DFT results

Cr3Ge (Pm-3n), at 600 K by DFT (r2SCAN) => cubic forces at classical thermal displacements percent of harmonic 20, four phonon percent of heat carrying phonons scattering 20, tunnelling percent of conductivity 5
ScCuSi (P-62m) by r2SCAN+SOC (remark: The undoped crystal's own electrons and holes change the coefficient by 10 μV/K or more up to 10²¹ per cm³ at 300 K, up to 10²¹ at 600 K and up to 10²¹ at 900 K, and the second set's often at heavier doping and lower temperature too. Those values, of which some even have their sign reversed, hang on the overlap, and on giving electrons and holes the same relaxation time. r2SCAN can close a real gap. HSE06 gives these bands no gap) => undoped conductivity over relaxation time (a, 300 K) 65 ×10¹⁸ per Ω m s, undoped conductivity over relaxation time (a, 600 K) 65 ×10¹⁸ per Ω m s, undoped conductivity over relaxation time (a, 900 K) 67 ×10¹⁸ per Ω m s, undoped conductivity over relaxation time (c, 300 K) 160 ×10¹⁸ per Ω m s, undoped conductivity over relaxation time (c, 600 K) 160 ×10¹⁸ per Ω m s, undoped conductivity over relaxation time (c, 900 K) 160 ×10¹⁸ per Ω m s